First-principles data

## HgK<sub>2</sub>F<sub>6</sub> [P-3m1, No. 164]
r2SCAN shifted to the HSE06 gap results
refractive index at long wavelengths: 1.83
electronic permittivity: 3.33
refractive index at 589 nm: 2.02
birefringence at long wavelengths: 0.212
birefringence at 589 nm: 0.409
onset of direct absorption at 1 per μm: 2.47 eV